FrTl₄Br₅ (No. 71) | r2SCAN+rVV10 | mean electron mass 0.49 electron masses
BaSrSnO4 (Cmcm) | r2SCAN + spin-orbit coupling | valence spin splitting 0.00 meV | valence spin splitting coefficient α 0.00 eV Å | conduction spin splitting 0.00 meV | conduction spin splitting coefficient α 0.00 eV Å
La2Zr2O7 (C2/m) | r2SCAN shifted to the HSE06 gap | onset of direct absorption at 1 per μm 6.23 eV | calculated onset above band gap 0.60 eV | onset of direct absorption at 10 per μm 6.57 eV | direct absorption at 589 nm 0.00 per μm | efficiency of an ideal solar cell 0.5 μm thick by direct absorption 0.0 %
C32H32CuN2O10 (P-1) | r2SCAN+rVV10 | mean electron mass 2.30 electron masses
MgHfGa (P63/mmc) | r²SCAN | reflectance (450 nm) 57 % | reflectance (550 nm) 51 % | reflectance (633 nm) 50 % | reflectance (650 nm) 50 %
Ca₅SnSe₆ (No. 12) | r2SCAN+rVV10 | hole mass (at 6° from [101]) 1.1 m_e | hole mass (along b) 2.7 m_e | hole mass (at 7° from [10−1]) 6.6 m_e
Ta2Ru3Ga (Cmmm) | r²SCAN | resistivity times mean free path along worst axis 58.2 ×10⁻¹⁶ Ω m²
CsPuF₅ (No. 15) | r²SCAN | volume 26.7 Å³ per atom